{"compound": "interstitial H near the interface of SiO2 on Si(001)", "system": "7.1 Å into the Si from interface 1, bonded to 2 Si at charge +1, bonded to 1 Si at charge -1", "method": "HISS", "remark": "one site in one model; a metastable level in HSE06; the same calculation in HSE06 missed its lab check", "transition level above valence band of Si (+1/0) [eV]": 1.19}